{"formula": "Ge(111) with one H on each top Ge atom", "case": "etch step (*Ge)SiBr3 + Br(g) → *Ge• + SiBr4(g) (Br• breaking the last Si-Ge back bond, from the Si side), 1.25 nm² surface cell", "xc": "r2SCAN+rVV10", "remark": "the gas has taken charge in one state, which semilocal DFT tends to put too low; without the halogen atom's spin-orbit coupling", "zero-point vibrational energy correction to the adsorption energy before reaction [eV]": 0.01}
{"formula": "α-cristobalite SiO2(101) with a single-silanol surface concentration of 4.9 × 10¹⁴ cm⁻²", "case": "reaction Al-O-H* + Sn(NMe2)4 → Al-O-Sn(NMe2)3* + HNMe2 (next cycle's ligand exchange; following O-H* + AlMe3 → O-AlMe2* + CH4 and then O-AlMe2* + H2O → O-AlMe(OH)* + CH4 and then O-AlMe(OH)* + H2O → O-Al(OH)2* + CH4; the grafted Al is bonded to one O and one OH of the surface), 1.63 nm² supercell", "xc": "r2SCAN+rVV10", "remark": "includes a rearrangement of the surface; the starting surface has a lower form", "ΔE_ZPE for reactant adsorption before reaction [eV]": 0.04}
{"formula": "hydroxylated α-Al2O3(0001), with 15.3 bridging OH per nm²", "case": "reaction O-AlBr2* + H2O → O-AlBr(OH)* + HBr (co-reactant's ligand exchange; following O-H* + AlBr3 → O-AlBr2* + HBr; the grafted Al is bonded to one O and two OH of the surface), 1.37 nm² cell", "xc": "r2SCAN+rVV10", "ΔE_ZPE of adsorption, prior to reaction [eV]": 0.09}
{"formula": "β-Si3N4(0001) (NH2: 6.0 nm⁻², NH: 6.0 nm⁻²)", "case": "etch step (*N)2SiF2 + PF3(g) → (*N)SiF3 + *N(PF2) (PF3 breaking the Si-N back bond; once the site has reacted with 1 HF; the site also has a dative bond to *NH2), 1.50 nm² surface cell", "xc": "r2SCAN+rVV10", "ΔZPE_ads (before reaction) [eV]": 0.01}
{"formula": "rutile SnO2(110) fluorinated to a coverage of 9.3 F atoms/nm²", "case": "ligand transfer F* + Sn(acac)2 → acac* + SnF(acac), which hands acac to a top Sn atom (originally bonded to 5 O and 1 F), 1.29 nm² surface cell", "xc": "r2SCAN+rVV10", "remark": "a structure isn't fully relaxed; its electronic state is in doubt; sensitive to the slab's thickness", "zero-point vibrational energy correction to the adsorption energy before reaction [eV]": 0.02}
{"formula": "(000-1) face of 4H-SiC with one hydrogen atom bonded to every surface carbon atom", "case": "etch step (*Si)3CH + H2O(g) → (*Si)2CH2 + *Si(OH) (H2O breaking the C-Si back bond), 0.98 nm² surface cell", "xc": "r2SCAN+rVV10", "remark": "on the hexagonally stacked one of this polytype's two terraces", "ΔZPE_ads (before reaction) [eV]": 0.03}
{"formula": "otherwise H-terminated diamond (110) surface", "case": "reaction SiH2(g) → SiH2* (addition to dangling bonds; the Si atom bridges the two sites) at two bonded surface atoms (bare C and bare C), 1.07 nm² surface cell", "xc": "r2SCAN+rVV10", "remark": "a structure isn't fully relaxed; one of the step's bonds has already formed", "ΔE_ZPE of adsorption, prior to reaction [eV]": 0.16}
{"formula": "diamond(111) covered with H", "case": "reaction Cl(g) + H* → HCl(g) (abstraction by a radical) at a surface C atom, 0.88 nm² surface cell", "xc": "r2SCAN+rVV10", "ΔE_ZPE of adsorption, prior to reaction [eV]": 0.01, "zero-point vibrational energy (ZPVE) correction to the reaction energy between separated reactants and separated products [eV]": -0.16}
{"formula": "Si0.5Ge0.5(100) with Si–Ge dimers carrying OH on Si and H on Ge, on alternate sides of the row", "case": "etch step (*GeH)(*Si)2Si(OH) + HCl(g) → (*Si)2SiCl(OH) + *GeH2 (HCl breaking the Si-Ge dimer bond), initial-state d(Si–O) = 1.66 Å, d(Si–Si) = 2.35, 2.37 Å, d(Si–Ge) = 2.47 Å, 1.22 nm² surface cell", "xc": "r2SCAN+rVV10", "remark": "one random arrangement of the alloy", "zero-point vibrational energy correction to the adsorption energy before reaction [eV]": 0.05, "ZPVE correction to ΔE_rxn (product relative to separated reactants) [eV]": 0.07}
{"formula": "hydroxylated m-ZrO2(-111) surface with 4.5 nm⁻² of bridging OH", "case": "reaction O-H* + Sn(NMe2)4 → O-Sn(NMe2)3* + HNMe2 (first ligand exchange), 1.33 nm² supercell", "xc": "r2SCAN+rVV10", "remark": "includes a rearrangement of the surface", "ΔE_ZPE for reactant adsorption before reaction [eV]": 0.03}
{"formula": "adsorbate-free GaP(110)", "case": "etch step *Ga + *PH2 + HF(g) → *Ga-F + PH3(g) (HF turning PH2 into PH3; once the site has reacted with 2 HF), 1.25 nm² surface cell", "xc": "r2SCAN+rVV10", "ΔZPE_ads (before reaction) [eV]": 0.04, "zero-point contribution to ΔE_rxn from separated reactants to separated products [eV]": -0.06}